Calculations on an F atom (bonded to 2 Hf of the surface) of reacted ClF3 (split into ClF2 (on Hf) and F (on Hf)) on a-HfO2 with F coverage of 6.7 nm⁻² (coverage 0.84 per nm²) with r²SCAN+rVV10 (remark: one small patch, and a learned potential made the glass; the surface is metastable, as it has a lower form; other products may be lower) yield a shortest bond length F-Hf (to the surface) of 2.15 Å, a longest bond length F-Hf (to the surface) of 2.20 Å and a height above the adsorbate-free surface's top heavy atom of -2.7 Å.